Computed values

We ran TM on a (010)-oriented TmSeO$_3$Cl surface (Pnma) (t$_{film}$ = 6.9 Å) and found that its largest spin moment on one atom is 1.863 μB.

When the (100) surface of tetragonal BaO2 (I4/mmm) (9.4 Å film) is calculated with r2SCAN, the surface energy is 1.1 J/m².